DFT results

| formula | symmetry | functional | average S-site bond length (3 nearest neighbors) [Å] |
|---|---|---|---|
| SnGe₃S₄ | Pm | r2SCAN+rVV10 | 2.485 |
| HfZrPtS6 | Cm | r2SCAN+rVV10 | 2.508 |
| CsKScBiS₄ | P2/m | DFT-r2SCAN | 2.742 |
| Cs₂LaBiS₄ | P2/m | DFT-r2SCAN | 2.897 |